Calculated properties

At the r2SCAN+rVV10 level, the reaction Ge-S + HBr → Ge-Br + H-S of one molecule with one Ge-S bond in amorphous GeS2 (at one 2.35 Å bond picked for a low transition state, with the attacked Ge bonded to 2 S, and the leaving S to 2 Ge at an angle of 83° to the bond, at the transition state) (remark: a learned potential made the glass) shows an imaginary frequency ω_i of the unstable mode in an otherwise rigid glass of 86 1/cm, a r(Ge_attacked–S_leaving) of 2.39 Å, a distance of the molecule's bromine atom from the attacked germanium atom of 2.88 Å, a distance of the transferred hydrogen atom from the molecule's bromine atom of 1.45 Å and a distance between the leaving S and the transferred H of 2.43 Å.